* Na2HgO2 (space group I4/mmm), (001) in-plane biaxial strain of -4.5%: HSE06@PBE calculated direct band gap 3.009 eV
* RhTe (space group P63/mmc): PBEsol crystal density 9.819 g cm⁻³, average nearest-neighbor distance ⟨d_NN⟩ 2.705 Å, unit-cell edge length a 4.008 Å, c 5.604 Å, average distance from the Rh site to its 6 nearest neighbors 2.705 Å [measured: a = 3.987, c = 5.661 Å (NiAs type, 298 K)]
* CuIr (space group P-3m1): PBEsol density of states within about 0.2 eV of the Fermi energy 0.861 states/eV per atom, mean magnitude of the group velocity on the Fermi surface 4.092 10⁵ m/s, arithmetic mean of the Voigt and Reuss shear moduli 109.7 GPa, modulus of elasticity (Hill average) 287.7 GPa, elastic tensor component C11 473.2 GPa, elastic tensor component C12 189.0 GPa
* GaAlSb2 (space group P-4m2): rSCAN calculated electronic band gap 0.70 eV
* AlBNAs (space group R3m), (0001) in-plane biaxial strain of -3%: PET-OMat-S (machine-learned potential) volume per atom 12.0 Å³ per atom
* YAgSn (space group P63mc): LDA density of states within about 0.2 eV of the Fermi energy 0.162 states/eV per atom
* InB3P4 (space group I-42m): LDA transverse sound velocity v_t of the polycrystalline aggregate 4.952 km s⁻¹, Debye temperature Θ_D from the average sound velocity 675.7 K
* ScInYN3 (space group P3m1): PBEsol calculated electronic band gap 1.11 eV
* TiMo2 (space group P-3m1): PBEsol (remark: without LO-TO splitting) highest optical phonon frequency at Γ 255 cm^-1
* WRuCuAl5 (space group P4/mmm): r2SCAN volume per atom 14.1 Å³ per atom
* TiNiSi (space group F-43m): SCAN effective mass of electrons 0.90 m_e
* Ga2PN (space group P3m1): PET-OMAD-S (machine-learned potential) incompressibility 108 GPa